DFT results

ωB97M-V//ωB97X-D3(BJ) run on gas-phase electron-impact dissociative ionization NbF₄(NCO) + e⁻ → F⁺ + NbF₃(NCO) + 2e⁻ (remark: not checked against measurements) finished: minimum energy thermochemically required for the reaction at 0 K = 22.55 eV
B2GP-PLYP-D3(BJ)//ωB97X-D3(BJ) run on gas-phase dissociative ionization e⁻ + InEtCl2 → InEtCl + Cl⁺ + 2 e⁻ (remark: not checked against measurements) finished: minimum energy thermochemically required for the reaction at 0 K = 16.71 eV
r2SCAN-D4//ωB97X-D3(BJ) run on the gas-phase dissociative electron attachment e⁻ + BMe2(OtBu) → BMe2 + OtBu⁻ (remark: not checked against measurements) finished: minimum energy thermochemically required for the reaction at 0 K = 3.71 eV
CCSD(T)//ωB97X-D3(BJ) run on dissociative ionization of gaseous Rh(CO)₂(NO) by electron impact to give Rh(CO)(NO) + CO⁺ + 2 e⁻ (remark: not checked against measurements; some of this molecule's thresholds have a large triples correction) finished: minimum energy thermochemically required for the reaction at 0 K = 15.06 eV
r2SCAN-D4//ωB97X-D3(BJ) run on gas-phase dissociative ionization e⁻ + Pt(CO)2(NCMe) → Pt(CO)2⁺ + MeCN + 2 e⁻, NCMe: acetonitrile (remark: not checked against measurements) finished: minimum energy thermochemically required for the reaction at 0 K = 9.84 eV
CCSD(T)//ωB97X-D3(BJ) run on dissociative electron capture by gaseous SnFCl to give SnF + Cl⁻ (remark: not checked against measurements) finished: minimum energy thermochemically required for the reaction at 0 K = 0.50 eV
r2SCAN-D4//ωB97X-D3(BJ) run on dissociative electron capture by gaseous GeOI₂ to give GeI₂ + O⁻ (remark: not checked against measurements) finished: minimum energy thermochemically required for the reaction at 0 K = 2.19 eV
PBE0-D3(BJ)//ωB97X-D3(BJ) run on gas-phase dissociative electron attachment e⁻ + iPr-fmd → (CH3)2CHNCNCH(CH3)2⁻ + H, parent molecule: the neutral radical of the N,N'-diisopropylformamidinato ligand (remark: not checked against measurements) finished: minimum energy thermochemically required for the reaction at 0 K = 1.84 eV
ωB97M-V//ωB97X-D3(BJ) run on gas-phase ion-pair formation e⁻ + Ru(EtCp)(CO)2 → Ru(CO)2⁺ + EtCp⁻ + e⁻ (remark: not checked against measurements) finished: minimum energy thermochemically required for the reaction at 0 K = 9.72 eV
r2SCAN-D4//ωB97X-D3(BJ) run on gas-phase dissociative electron attachment e⁻ + GeMe3(SMe) → GeMe3 + SMe⁻ (remark: not checked against measurements) finished: minimum energy thermochemically required for the reaction at 0 K = 1.54 eV
ωB97M-V//ωB97X-D3(BJ) run on gas-phase electron-impact dissociative ionization PtOCl₂ + e⁻ → O⁺ + PtCl₂ + 2e⁻ (remark: not checked against measurements; a ground state's spin is unsure) finished: minimum energy thermochemically required for the reaction at 0 K = 16.13 eV
CCSD(T)//ωB97X-D3(BJ) run on SbO(OH)⁻ formation through loss of neutral OH in DEA to gaseous SbO(OH)₂ (remark: not checked against measurements) finished: minimum energy thermochemically required for the reaction at 0 K = 0.50 eV
B2GP-PLYP-D3(BJ)//ωB97X-D3(BJ) run on gas-phase dissociative electron attachment e⁻ + Pd(allyl)H → Pd(allyl) + H⁻ (remark: not checked against measurements) finished: minimum energy thermochemically required for the reaction at 0 K = 2.23 eV
r2SCAN-D4//ωB97X-D3(BJ) run on CHClBr⁻ formation by electron attachment to gas-phase CHFClBr with loss of a neutral fluorine atom (remark: not checked against measurements) finished: minimum energy thermochemically required for the reaction at 0 K = 3.10 eV
PBE0-D3(BJ)//ωB97X-D3(BJ) run on process WBr(g) + e⁻ → W⁺(g) + Br(g) + 2e⁻ (remark: not checked against measurements; includes a large, rough spin-orbit shift) finished: minimum energy thermochemically required for the reaction at 0 K = 11.40 eV
ωB97M-V//ωB97X-D3(BJ) run on IrF(CO)⁻ formation through loss of neutral CO in DEA to gaseous IrF(CO)₂ (remark: not checked against measurements) finished: minimum energy thermochemically required for the reaction at 0 K = -0.69 eV